bare α-quartz SiO2(0001), closed by siloxane bridges, gain peak (mostly the symmetric C-H stretch of CH3 bonded to N) in the infrared difference spectrum (after less before, reacting groups only, field normal to the surface, 20 cm-1 line width) of the step SiMe3(NMe2) → SiMe3* + NMe2*, 1.4 nm² cell by r2SCAN+rVV10 (remark: not checked against measurements; the product may have lower forms) -> IR band strength gained per cell, quoted for a single line with the same peak height 43 km/mol